DFT results

| Formula | Space group | System | Functional | Remark | Result |
|---|---|---|---|---|---|
| cubic Sn₂La₂O₇ | #227 | Br substitutional on O (Br_{O}) (next to 4 La), 1 in 28 | TM | doubtful: it includes the strain energy of another functional's geometry | substitutional energy 8.30 eV |
| trigonal WTaN (112̄0) surface | #156 | 4.6 Å film | DFT (PBEsol) | - | E_surf 2.68 J/m2 |